DFT results

Calculations on triclinic SrGe2O5 [#2] (absolute temperature 300 K) with r2SCAN yield a phonon frequency at 50% of cumulative κ_lat (grain size 100 nm) of 87 1/cm and a phonon frequency at 90% of cumulative κ_lat (grain size 100 nm) of 312 1/cm.